{"compound": "NdScSi", "space_group": "I4/mmm, no. 139", "method": "DFT-r2SCAN", "interband ε2 (3 eV)": 11, "interband ε2 (5 eV)": 9.0}
{"compound": "Ru4RhGa5", "space_group": "P4/mmm", "method": "DFT-r2SCAN", "interband ε2 (3 eV)": 12, "interband ε2 (5 eV)": 5.5}
{"compound": "SrMg3Au3", "space_group": "P63/m", "method": "DFT-r2SCAN", "interband ε2 (0.5 eV)": 88, "interband ε2 (0.75 eV)": 64, "interband ε2 (1 eV)": 39, "interband ε2 (1.25 eV)": 39, "interband ε2 (1.5 eV)": 30, "interband ε2 (2 eV)": 15}
{"compound": "LaSc2Ga6", "space_group": "P6/mmm, no. 191", "method": "DFT-r2SCAN", "interband ε2 (0.5 eV)": 18, "interband ε2 (0.75 eV)": 13, "interband ε2 (1 eV)": 13, "interband ε2 (1.25 eV)": 17, "interband ε2 (1.5 eV)": 22, "interband ε2 (2 eV)": 20}
{"compound": "Mg4HfIn5", "space_group": "P4/mmm, no. 123", "method": "DFT-r2SCAN", "interband ε2 (0.5 eV)": 112, "interband ε2 (0.75 eV)": 72, "interband ε2 (1 eV)": 58, "interband ε2 (1.25 eV)": 44, "interband ε2 (1.5 eV)": 32, "interband ε2 (2 eV)": 24}
{"compound": "Ba2Al3Ge", "space_group": "Pmm2, no. 25", "method": "DFT-r2SCAN", "interband ε2 (0.5 eV)": 7.6, "interband ε2 (0.75 eV)": 9.0, "interband ε2 (1 eV)": 10, "interband ε2 (1.25 eV)": 14, "interband ε2 (1.5 eV)": 14, "interband ε2 (2 eV)": 13}
{"compound": "YScPtAu", "space_group": "F-43m", "method": "DFT-r2SCAN", "interband ε2 (0.5 eV)": 41, "interband ε2 (0.75 eV)": 17, "interband ε2 (1 eV)": 11, "interband ε2 (1.25 eV)": 7.4, "interband ε2 (1.5 eV)": 7.1, "interband ε2 (2 eV)": 5.8}
{"compound": "Nb2Co2Zn", "space_group": "P4/mbm", "method": "DFT-r2SCAN", "interband ε2 (3 eV)": 26, "interband ε2 (5 eV)": 12}
{"compound": "YIr2Ge2", "space_group": "I4/mmm, no. 139", "method": "DFT-r2SCAN", "interband ε2 (3 eV)": 12, "interband ε2 (5 eV)": 10}
{"compound": "Cu4SbP10", "space_group": "R3m, no. 160", "method": "DFT-r2SCAN", "interband ε2 (0.5 eV)": 11, "interband ε2 (0.75 eV)": 10, "interband ε2 (1 eV)": 7.7, "interband ε2 (1.25 eV)": 11, "interband ε2 (1.5 eV)": 9.8, "interband ε2 (2 eV)": 12}
{"compound": "CaAg3Zn8", "space_group": "P3m1, no. 156", "method": "DFT-r2SCAN", "interband ε2 (0.5 eV)": 104, "interband ε2 (0.75 eV)": 90, "interband ε2 (1 eV)": 82, "interband ε2 (1.25 eV)": 46, "interband ε2 (1.5 eV)": 32, "interband ε2 (2 eV)": 24}
{"compound": "ZrMnGe", "space_group": "P4/nmm, no. 129", "method": "DFT-r2SCAN", "interband ε2 (0.5 eV)": 22, "interband ε2 (0.75 eV)": 22, "interband ε2 (1 eV)": 26, "interband ε2 (1.25 eV)": 25, "interband ε2 (1.5 eV)": 25, "interband ε2 (2 eV)": 18}
{"compound": "SrCaMg2In2", "space_group": "P-3m1, no. 164", "method": "DFT-r2SCAN", "interband ε2 (0.5 eV)": 37, "interband ε2 (0.75 eV)": 43, "interband ε2 (1 eV)": 25, "interband ε2 (1.25 eV)": 24, "interband ε2 (1.5 eV)": 21, "interband ε2 (2 eV)": 17}
{"compound": "germanium monosulfide (GeS)", "space_group": "Pmma, no. 51", "method": "r2SCAN+rVV10", "interband ε2 (3 eV)": 1.3, "interband ε2 (5 eV)": 11}
{"compound": "ScHfPt", "space_group": "Pnma, no. 62", "method": "DFT-r2SCAN", "interband ε2 (3 eV)": 11, "interband ε2 (5 eV)": 13}
{"compound": "MgTi2Ni3", "space_group": "P4/mmm", "method": "DFT-r2SCAN", "interband ε2 (3 eV)": 19, "interband ε2 (5 eV)": 7.9}
{"compound": "Zr4In3", "space_group": "P6/mmm, no. 191", "method": "DFT-r2SCAN", "interband ε2 (0.5 eV)": 38, "interband ε2 (0.75 eV)": 58, "interband ε2 (1 eV)": 43, "interband ε2 (1.25 eV)": 28, "interband ε2 (1.5 eV)": 23, "interband ε2 (2 eV)": 22}
{"compound": "Ca2Pt6BP", "space_group": "Pmmn", "method": "DFT-r2SCAN", "interband ε2 (0.5 eV)": 75, "interband ε2 (0.75 eV)": 51, "interband ε2 (1 eV)": 37, "interband ε2 (1.25 eV)": 29, "interband ε2 (1.5 eV)": 21, "interband ε2 (2 eV)": 15}
{"compound": "NiAuS2", "space_group": "P63/mmc, no. 194", "method": "DFT-r2SCAN", "interband ε2 (0.5 eV)": 12, "interband ε2 (0.75 eV)": 4.5, "interband ε2 (1 eV)": 11, "interband ε2 (1.25 eV)": 30, "interband ε2 (1.5 eV)": 9.6, "interband ε2 (2 eV)": 8.7}
{"compound": "NbCr2P", "space_group": "Cmcm, no. 63", "method": "DFT-r2SCAN", "interband ε2 (3 eV)": 18, "interband ε2 (5 eV)": 11}
{"compound": "Mg2Ga2Al3", "space_group": "Cmmm, no. 65", "method": "DFT-r2SCAN", "interband ε2 (0.5 eV)": 166, "interband ε2 (0.75 eV)": 105, "interband ε2 (1 eV)": 67, "interband ε2 (1.25 eV)": 45, "interband ε2 (1.5 eV)": 34, "interband ε2 (2 eV)": 23}
{"compound": "MgAu6Zn5", "space_group": "Immm, no. 71", "method": "DFT-r2SCAN", "interband ε2 (0.5 eV)": 63, "interband ε2 (0.75 eV)": 22, "interband ε2 (1 eV)": 20, "interband ε2 (1.25 eV)": 13, "interband ε2 (1.5 eV)": 9.3, "interband ε2 (2 eV)": 15}
{"compound": "YMg2", "space_group": "Pnma, no. 62", "method": "DFT-r2SCAN", "interband ε2 (0.5 eV)": 61, "interband ε2 (0.75 eV)": 41, "interband ε2 (1 eV)": 37, "interband ε2 (1.25 eV)": 27, "interband ε2 (1.5 eV)": 20, "interband ε2 (2 eV)": 17}
{"compound": "Ca3PdIn3Si2", "space_group": "P-62m, no. 189", "method": "DFT-r2SCAN", "interband ε2 (0.5 eV)": 10, "interband ε2 (0.75 eV)": 19, "interband ε2 (1 eV)": 22, "interband ε2 (1.25 eV)": 30, "interband ε2 (1.5 eV)": 28, "interband ε2 (2 eV)": 26}